Calculated properties

Task: estimate the optB86b-vdW result for Ge₂TeSe [Pmc2₁].
Answer: computed VBM–CBM gap 0.4 eV

Q: What does HSE06 hybrid DFT give for V₁₂O₁₃ [P1̄]?
A: The cell volume per atom is 10 A^3/atom.